Calculated properties

Si dangling bond (backed by two Si and one O) with added H near the interface of HfO2/nitrided SiO2 on Si(001), 0.4 Å deep in Si, interface 4, bottom Si(001)/SiO₂ interface | HISS (remark: one site in one model; shallow levels aren't counted; a lower structure may be missing) | equilibrium charge state for any Fermi level position in the Si gap: 0.00 e
oxygen vacancy near the HfO₂/Si(001) interface, interface 1: HfO₂/top Si(001) face, depth into amorphous HfO₂: 0.3 Å, site coordination: 1 Hf + 2 Si | r2SCAN meta-GGA (remark: one site in one model; shallow levels aren't counted; the defect moves or rebonds away from this site; a nearby site is lower) | equilibrium charge state for any Fermi level position in the Si gap: 0.00 e
an N dangling bond (backed by two Si) with added H near the interface of Si3N4 on Si(001), 3.1 Å into the amorphous Si3N4 from interface 1 | HISS (remark: one site in one model; shallow levels aren't counted; a lower structure may be missing) | equilibrium charge state for any Fermi level position in the Si gap: 0.00 e
interstitial O near the interface of SiO2 on Si(001) under 1.5% biaxial compression, 6.0 Å into the amorphous SiO2 from interface 1, bonded to 2 Si at charge 0, bonded to 2 Si at charge -2 | HSE06 hybrid DFT (remark: one site in one model; shallow levels aren't counted; probably a metastable form; the defect moves or rebonds away from this site; its depth differs with its charge) | equilibrium charge state for any Fermi level position in the Si gap: -2 e
oxygen vacancy near the Si₄O₅N₂/Si(001) interface, a-Si₄O₅N₂ side, 0.4 Å from interface 2, site with 2 Si nearest neighbors | HSE06 hybrid DFT (remark: one site in one model; shallow levels aren't counted) | equilibrium charge state for any Fermi level position in the Si gap: 0.00 e
oxygen vacancy near the Al₂O₃/Si(001) interface, interface 1: Al₂O₃/top Si(001) face, depth into amorphous Al₂O₃: 0.2 Å, site coordination: 1 Al + 2 Si | TASK (remark: one site in one model; shallow levels aren't counted) | equilibrium charge state for any Fermi level position in the Si gap: 0.00 e
N dangling bond (back-bonded to two Si atoms) with added H near the Si₂N₂O/Si(001) interface, 4.6 Å from interface 1 on the amorphous Si₂N₂O side | r2SCAN meta-GGA (remark: one site in one model; shallow levels aren't counted; a lower structure may be missing) | equilibrium charge state for any Fermi level position in the Si gap: 0.00 e